Computed values

HISS predicts that the (101) surface of Ta4CoSi (P4/mcc) (7.7 Å film) has a computed band gap of 0.00 eV.
LDA gives a (010)-cut slab of Ta-Al compound Ta$_{3}$Al (about 10 Å thick (on the ordered crystal's own axes)) a computed band gap of 0.00 eV.
rMS-RPBEl predicts that the (110) face of Ta-Ru compound Ta$_{2}$Ru$_{3}$ (I4/mmm, tetragonal) (6.7 Å film) has a computed band gap of 0.00 eV.
HSE06+D3 gives a 2D sheet of ScBi$_{2}$SbSe$_{6}$ (Cm, monoclinic) (2 layers) a computed band gap of 0.95 eV.
r2SCAN+D3(BJ) gives CdGeO$_{3}$ (C2/c, monoclinic) a computed band gap of 2.17 eV.
HSE06 predicts that the (100) surface of Sr2CdSb2 (Cmc21) (4.7 Å film) has a computed band gap of 1.00 eV.
HSE06 predicts that CaAg$_{2}$SiSe$_{4}$(100) surface (I222, orthorhombic) (3.5 Å film) has a computed band gap of 2.84 eV.
HSE06 predicts that the (010) face of Cu$_{2}$CdIn$_{2}$Se$_{5}$ (copper cadmium indium selenide) (Cm, monoclinic) (4.1 Å film) has a computed band gap of 1.81 eV.
WC predicts that the (100) face of Sc-Pt-Zn compound ScPt$_{2}$Zn (I$\bar{4}$m2, tetragonal) (5.7 Å film) has a computed band gap of 0.00 eV.
HSE06 predicts that the (110) surface of Co2ZnGe (P4/mmm) (4.0 Å film) has a computed band gap of 0.00 eV.
HSE06 predicts that a (100)-cut slab of Nb-Rh compound NbRh$_{5}$ (about 8 Å thick) has a computed band gap of 0.00 eV.
HLE16 predicts that B$_{2}$PSb(11$\bar{2}$0) surface (R3m, rhombohedral) (8.6 Å film) has a computed band gap of 0.67 eV.